Simulation summary

| crystal | space group | system | theory | remark | result |
|---|---|---|---|---|---|
| rhombohedral CdCl6In2Sr | R3 | - | LDA | doubtful: it relaxed to a cell whose proportions differ from the given one's by over 8% | hole mass (harmonic mean over directions) 2.934 m_e |
| zinc-blende BeS | F-43m | - | PBEsol+D3(BJ) | - | hole mass (harmonic mean over directions) 0.446 m_e |
| rhombohedral LaRbS2 | R-3m | - | WC | - | hole mass (harmonic mean over directions) 0.761 m_e |
| Hg2Cd6S7Se | P3m1 | - | TASK | - | hole mass (harmonic mean over directions) 0.495 m_e |
| rhombohedral Ba4HfO12RuSn2 | R-3m | - | PBEsol | - | hole mass (harmonic mean over directions) 3.463 m_e; largest spin moment on one atom 1.370 μB |
| triclinic C18H18Cl2N2O2 | P-1 | - | HSE06+D3(BJ) | doubtful | hole mass (harmonic mean over directions) 3.058 m_e |
| monoclinic C8H32B6CrO2 | P21/c | at 3 GPa | r²SCAN | not the ground state; doubtful: the run may have ended in a false, metastable or unconverged electronic or spin state | hole mass (harmonic mean over directions) 8.982 m_e; largest spin moment on one atom 1.979 μB |
| monoclinic As2O2S2Se | C2/c | - | rev-vdW-DF2 | - | hole mass (harmonic mean over directions) 0.393 m_e |
| Y4Hf3Ti3O18 | Cm | - | PBEsol | doubtful | hole mass (harmonic mean over directions) 1.382 m_e |
| tetragonal Al2Be8CoIr | P-4m2 | +1% uniaxial strain along [100], other dimensions held | PBEsol | - | hole mass (harmonic mean over directions) 0.311 m_e; energy relative to the unstrained cell 1.198 meV/atom; uniaxial stress, positive in tension 4.043 GPa |
| orthorhombic SeSr4Te3 | Cmmm | -1.2% uniaxial strain along [100] | GLLB-SC | - | hole mass (harmonic mean over directions) 0.456 m_e |
| K2FeSe2O6 | R-3m | - | r²SCAN | doubtful | hole mass (harmonic mean over directions) 7.447 m_e |